| formula | case | functional | remark | result |
|---|---|---|---|---|
| Na2Si2O5 in the amorphous state | reaction Si-O + H2O → Si-OH + H-O of one molecule with one Si-O bond, for one 1.57 Å Si–O bond chosen for a low-energy transition state, attacked Si bonded to 4 O, leaving O bonded to 1 Si and 3 Na at 92°, 100° and 147° to that bond | PBE0-D3(BJ) on r2SCAN+rVV10 geometries | a learned potential made the glass | calculated zone-center band gap of the bare supercell before adding the molecule 5.85 eV; calculated Γ-point band gap of the supercell in the pre-reaction complex 5.92 eV |
| amorphous InGaZnO4 quenched at 270 K/ps | 24 Ga atoms, sample 5, generated by quenching, no defect introduced | r²SCAN | not checked against measurements; a learned potential made the glass | standard deviation of per-atom Ga 1s binding-energy shifts in the initial-state approximation 0.23 eV; min. Ga 1s ΔE_B (initial state, vs. mean) -0.40 eV; max. initial-state Ga 1s BE shift (vs. the mean of these Ga atoms) 0.54 eV |
| amorphous Ga-Zn oxide (Ga:Zn = 1:2) | O atom (bonded to 1 Ga and 2 Zn; 3.27 Å from the defect) at an O vacancy (charge +2; the missing O was bonded to 2 Ga and 2 Zn; nearest metals Ga at 2.1 Å, Zn at 2.4 Å, Zn at 2.8 Å, Ga at 3.0 Å and Zn at 3.4 Å) | r²SCAN | such values missed their lab check; a learned potential made the glass; includes a lasting rearrangement of the glass | nuclear quadrupole coupling constant C_Q of ¹⁷O 5.28 MHz; electric field gradient asymmetry parameter 0.76 |
| Si(111), with one H on each top Si atom, then modified (added HCl: 0.9 per nm²) | recoil ejection of Cl from the surface, kick along the outward normal to the Cl atom, which has 1 Cl-Si bond to the surface and lies 0.15 Å below the highest atom, 1.15 nm² cell at 0 K, one trajectory after a recoil of 4.902 eV | r2SCAN molecular dynamics | - | Cl kinetic energy perpendicular to the surface at 10.28 fs 3.95 eV; Cl kinetic energy perpendicular to the surface at 22.81 fs 2.65 eV; Cl kinetic energy perpendicular to the surface at 38.21 fs 1.63 eV; Cl kinetic energy perpendicular to the surface at 55.81 fs 1.01 eV; Cl kinetic energy perpendicular to the surface at 80.01 fs 0.71 eV |
| reaction C2H4* → 2 CH2* on Mo/Si-terminated tetragonal MoSi2(110) | - | harmonic transition-state theory on r2SCAN+rVV10//rev-vdW-DF2 | the same calculation in rev-vdW-DF2 missed its lab check on barriers | log10 of the forward rate constant in s⁻¹ at 200 °C -3.8; log10 of the forward rate constant in s⁻¹ at 300 °C -0.7; log10 of the forward rate constant in s⁻¹ at 400 °C 1.6; common logarithm of the rate constant of the back reaction in s⁻¹ per site, at 300 °C and unit coverages -1.9; reactive sticking coefficient at 300 °C (log10) -5.6 |
| OsO2⁻ formation by electron attachment to gas-phase OsO2Cl with loss of a neutral chlorine atom | - | r2SCAN-D4//ωB97X-D3(BJ) | not checked against measurements | thermochemical threshold at 0 K 1.56 eV |
| (111) SrF2 | ligand transfer F* + Si(CH3)4 → CH3* + SiF(CH3)3, which hands CH3 to a top Sr atom (originally bonded to 7 F), 1.29 nm² slab cell | r2SCAN+rVV10 | - | zero-point vibrational energy correction to the barrier from the adsorbed state -0.07 eV; change in zero-point energy from the separated reactants to the transition state -0.06 eV; ZPE correction to E_ads before reaction 0.01 eV; zero-point contribution to the reaction energy with reactants and products both at infinite separation -0.07 eV |
| hydroxylated hexagonal La2O3(0001), with 10.0 OH per nm² | C atom (in C2H5S; bonded to 3 H and C) of the adsorbed product of the step OH* + EtSH → SEt* + H2O, coverage 0.83 per nm² | r2SCAN ΔSCF on r2SCAN+rVV10 geometries | not checked against measurements; one of several forms of this termination; the surface is metastable, as it has a lower form; the product may have lower forms | initial-state part of the C 1s shift (relative to C bonded to 3 H and C in gaseous EtSH) -0.49 eV |